First-principles data

At the DFT (r2SCAN) level, Rb4KF6 (space group #167) shows an average Bader volume per Rb atom of 26.0 Å³, an average Bader volume per K atom of 16.7 Å³ and an average Bader volume per F atom of 17.9 Å³.
According to DFT (r2SCAN), CaNi4Cu8 (space group I4/mmm) has a L* of 80, a CIELAB a* (+ red, − green) of 1, a CIELAB b* of 2 and a chroma (C*_ab) of 2.
According to r²SCAN+U+rVV10, vanadium(II) bromide (space group #166) has a conduction-band density-of-states effective mass of 5.7 m_0, a CB effective density of states at room temperature of 3.4e+20 cm^-3, an E(next same-spin CB) − E(lowest CB) of 0.00 eV, a hole mass of 5.0 m_0, a m_h* (DOS) of 6.4 m_0 and a VB effective density of states at room temperature of 4e+20 cm^-3.
At the DFT (r2SCAN) level, U3NiRu2Al3 (space group #189) shows a U 6d projected DOS at the Fermi level (states/eV per U atom) of 0.22, a U 5f projected DOS at the Fermi level (states/eV per U atom) of 0.65, a Ni 3d projected DOS at the Fermi level (states/eV per Ni atom) of 0.11, a Ru 4d projected DOS at the Fermi level (states/eV per Ru atom) of 0.18 and an Al 3p projected DOS at the Fermi level (states/eV per Al atom) of 0.15.
According to DFT (r2SCAN), Mg3Ir2H12 (space group #8) has an E_form of -0.4 eV/atom.
At the DFT (r2SCAN) level, TaWCo6 (space group #187) shows a principal EFG component V_zz at the Ta site of -7.22 ×10²¹ V/m², an EFG asymmetry (Ta) of 0.12, a Ta quadrupolar coupling constant C_Q (absolute value) of 553 MHz, a highest pure quadrupole resonance frequency of tantalum of 118 MHz, a principal EFG component V_zz at the W site of -7.92 ×10²¹ V/m² and an EFG asymmetry (W) of 0.57.
According to DFT (r2SCAN), Ti4Cu3Ga2 (space group #12) has a ħω_p of 2.44 eV, an RMS Fermi velocity of 2.84 ×10⁵ m/s, a figure of merit ρ_0λ of 25.2 ×10⁻¹⁶ Ω m², a minimum plasma energy ħω_p of 1.80 eV, a maximum plasma frequency of 3.07 eV and a ρλ along the most favorable axis of 15.5 ×10⁻¹⁶ Ω m².
According to hybrid DFT (HSE06), AgPdIO6 (space group #163) has a calculated E_g (direct) of 2.12 eV, a calculated band gap with SOC of 1.92 eV and a calculated direct gap E_g,dir with spin-orbit coupling included of 2.08 eV.
According to r²SCAN+rVV10, CuInCl4 (space group #82) has an E_form of -1.1 eV/atom.
According to DFT (r2SCAN), the Mössbauer signal from 155Gd nuclei in Gd3Ni5Al19 (space group #63) has an average Mössbauer isomer shift (IS) referenced to a source in a matrix of SmPd3 of 0.51 mm/s.
According to r²SCAN+rVV10, CaMg3Br8 (space group #166) has a Mg quadrupolar coupling constant C_Q (absolute value) of 1.35 MHz and a highest pure quadrupole resonance frequency of magnesium of 0.368 MHz.
According to DFT (r2SCAN), hexagonal rhenium diboride has a reflectivity at 450 nm of 48 %, a reflectivity at 550 nm of 43 %, a reflectivity at 633 nm of 37 % and a reflectivity at 650 nm of 36 %.
According to r²SCAN + spin-orbit coupling, C28H18Cl6 (space group #2) has a r²SCAN energy gap with spin-orbit interaction of 3.76 eV.
According to r²SCAN + spin-orbit coupling, Hg2InAlCl4 (space group #8) has a spin-orbit-induced spin splitting in the valence band of 4 meV, a spin-splitting parameter α of the valence band of 0.42 eV Å and a conduction-band spin splitting of 160 meV.
At the DFT (r2SCAN) level, Sc5P4S (space group I4/m) shows a ρλ along the worst axis of 27.9 ×10⁻¹⁶ Ω m².
According to DFT (r2SCAN), La2Zn2Sn3 (space group Cmcm) has an interband ε_2 averaged over 800–2500 nm of 40.